Formula; System; Theory; Remark; Binding energy relative to interstitial H 5.3 Å into amorphous In₃GaZn₂O₈, bound positive, Fermi level at the amorphous In₃GaZn₂O₈ valence band edge [eV]; Energy to release H to an interstitial site 5.3 Å into amorphous In₃GaZn₂O₈, Fermi level at mid-gap of amorphous In₃GaZn₂O₈ [eV]; Binding energy versus interstitial H 5.3 Å into amorphous In₃GaZn₂O₈, positive if bound, n-type limit with EF at the a-In₃GaZn₂O₈ CBM [eV]
Sn on In's site with added H near the interface of amorphous Al2O3 on amorphous In3GaZn2O8; 2.4 Å into the amorphous In3GaZn2O8 from interface 1; HSE06; "one site in one model; not checked against measurements"; -0.55; -0.55; -0.55